Simulation summary

PBEsol+D3(BJ) run on orthorhombic Hg4ZnSe4Te(100) (Imm2, No. 44), t_film = 8.6 Å finished: ionization energy = 5.40 eV
PET-OMAD-S (machine-learned potential) run on monoclinic V9Ir(110) (C2/m, No. 12), t_film = 7.9 Å finished: surface energy = 2.88 J/m2
PBEsol+SOC run on ramsdellite titanium dioxide (Pnma, No. 62), As_O (site 1 of 2), 1/16 substitution (remark: doubtful: the moment doesn't fit the electron count, so bands are partly filled on this k-mesh) finished: net spin moment of the cell = 0.763 μB, largest spin moment on one atom = 0.238 μB, largest orbital moment on one atom, in size = 0.007 μB
HSE06+D3(BJ) run on Hf2ZrSn2S10 (Cm), neutral S vacancy (site 3 of 10), 30-atom cell, from the pure elements (remark: doubtful: it includes the strain energy of another functional's geometry) finished: defect formation energy = 3.12 eV
HISS run on monoclinic Sb3AsSe6 (P2_1/m, No. 11), 2D slab, 2-layer slab finished: calculated smallest direct gap = 1.081 eV
PET-OMAD-S (machine-learned potential) run on orthorhombic Pt5PdGe2Si(010) (Amm2, No. 38), t_film = 11.4 Å finished: surface energy = 1.43 J/m2
PET-OMat-S+D3(BJ) (machine-learned potential) run on tetragonal MgCd4S5 (I-4m2, No. 119) finished: volume = 24.6 Å³/atom
HSE12 run on tetragonal Y4ScCu5(110) (P4/mmm, No. 123), t_film = 9.6 Å finished: calculated band gap = 0.00 eV
PET-OMat-S (machine-learned potential) run on tetragonal MgIn2 (I4/mmm, No. 139), Cd_Mg, 1/9 substitution finished: substitution energy = 0.19 eV
r2SCAN run on YRuIn5 (P4/mmm), neutral Y vacancy, 28-atom cell finished: density of states within about 0.4 eV of the Fermi level = 0.469 states/eV per atom
PBEsol run on MnNi2Zn (Fm-3m), (110) surface, 6.0 Å film finished: density of states within about 0.2 eV of the Fermi level = 0.700 states/eV per atom, largest spin moment on one atom = 3.652 μB
PBEsol run on Ba2LaRh (P4/nmm), (101) surface, 4.0 Å film finished: calculated band gap = 0.00 eV
MS0 run on orthorhombic Y3GaN (Cmcm, No. 63), Va_Y^0 (14-fold site), supercell size: 30 atoms, reference: pure elements (remark: doubtful: it includes the strain energy of another functional's geometry) finished: defect formation energy = 2.93 eV
PBEsol run on cubic TiRhAs(110) (F-43m, No. 216), t_film = 4.1 Å finished: electron affinity = 3.97 eV
HSE06 run on rhombohedral SrNiCu2(10-10) (R-3m, No. 166), t_film = 4.7 Å (remark: doubtful: it includes the strain energy of another functional's geometry) finished: surface energy = 0.98 J/m2
BLYP run on cubic RhSbS (P2_13, No. 198), Cl_S, 25% Cl doping finished: calculated widest gap near the Fermi level = 0.396 eV, calculated gap between filled and empty levels = 0.000 eV
BEEF-vdW run on Ni2GaP (P21/c), (001) surface, 7.8 Å film (remark: doubtful: it includes the strain energy of another functional's geometry) finished: surface energy = 1.62 J/m2
GAM run on rhombohedral Zn5SSe3Te(11-20) (R3m, No. 160), t_film = 4.0 Å (remark: doubtful: it includes the strain energy of another functional's geometry) finished: surface energy = 0.14 J/m2
optPBE-vdW run on CsPbBiCl6 (P312), (11-20) surface, 14.6 Å film finished: electron affinity = 3.51 eV
PBEsol run on cubic W (tungsten) (Pm-3n, No. 223), Ti_W (14-fold site), 3.12% Ti doping finished: density of states within about 0.4 eV of the Fermi level = 0.451 states/eV per atom
r2SCAN run on tetragonal HfTi2Ga2(100) (P4/mbm, No. 127), t_film = 3.6 Å finished: mean distance to the nearest neighbour = 2.743 Å, distance between the film's outermost nuclei = 2.153 Å, shortest distance between two atoms = 2.680 Å
r2SCAN run on hexagonal CsVI3 (P6_3/mmc, No. 194) (remark: not the ground state) finished: net moment = 0.60 μB/atom
r2SCAN run on β-lithium orthotantalate (C2/c, No. 15), vanadium at the tantalum position, 1/4 substitution finished: lattice constant a = 8.387 Å, lattice constant b = 8.402 Å, lattice constant c = 9.230 Å, mean distance from the doped site to its 6 nearest neighbours = 1.929 Å, change in volume per atom = -2.353 %
HISS run on fcc zirconium(110), t_film = 4.7 Å finished: density of states within about 0.2 eV of the Fermi level = 0.373 states/eV per atom
HSE06 run on monoclinic CaPd6In6 (C2/m, No. 12), Va_In^0 (14-fold site), supercell size: 26 atoms, reference: pure elements (remark: doubtful: it includes the strain energy of another functional's geometry) finished: defect formation energy = 1.86 eV
r2SCAN run on InAlGa2P3Sb (Pm) finished: energy of formation = -0.38 eV/atom
PBEsol run on tetragonal Nb5Cr4Fe (P4/mmm, No. 123) finished: transverse speed of sound in a polycrystal = 2.828 km/s, elastic Debye temperature = 391.2 K
PBEsol run on MgSeO4 (I-4), (100) surface, 5.4 Å film finished: ionization energy = 8.25 eV
HSE06 run on monoclinic Ga2Si2O7 (P2_1/c, No. 14) finished: energy of formation = -2.45 eV/atom
LDA run on triclinic MgCd2Hg4Te7 (P1, No. 1), In_Cd (site 2 of 2), 1/4 substitution (remark: doubtful: it includes the strain energy of another functional's geometry) finished: substitution energy = 0.52 eV
HSE06 run on trigonal CdZn2STe2 (P3m1, No. 156), Te_S^0, supercell size: 24 atoms, reference: pure elements (remark: doubtful: it includes the strain energy of another functional's geometry) finished: defect formation energy = 0.67 eV
PET-OMat-S (machine-learned potential) run on tetragonal Pd2CuIn (I4/mmm, No. 139) finished: shear modulus (Hill average) = 46.27 GPa, Young's modulus (Hill average) = 124.6 GPa, elastic constant C11 = 180.6 GPa, elastic constant C12 = 102.6 GPa, elastic constant C13 = 120.2 GPa, elastic constant C33 = 171.5 GPa